Task: estimate the optB88-vdW//rev-vdW-DF2 result for BH3(ad) on a Ru(0001) slab preloaded with 2.5 acac ligands per nm² (1.59 nm² cell, acac: acetylacetonate) (remark: the same calculation in rev-vdW-DF2 missed its lab check on clean surfaces; the clean surface's cell may differ in width).
Answer: coverage-induced change in adsorption energy from the clean surface (positive if weaker) 0.07 eV

Q: What does rev-vdW-DF2 give for HCl on the (110) surface of molybdenum precovered with 8.0 nitrogen atoms per nm² (lateral cell area: 1.12 nm²) (remark: this method missed its lab check on clean surfaces; an adsorbed state may be short-lived; it binds differently on the clean surface)?
A: The coverage-induced change in adsorption energy from the clean surface (positive if weaker) is 0.05 eV.

Q: What does rev-vdW-DF2 give for atomic H adsorbed on Ir(111) precovered with 2.5 (MeCp) per nm² (lateral cell area: 1.61 nm²) (remark: this method missed its lab check on clean surfaces; the clean surface's cell may differ in width)?
A: The coverage-induced change in adsorption energy from the clean surface (positive if weaker) is 0.06 eV.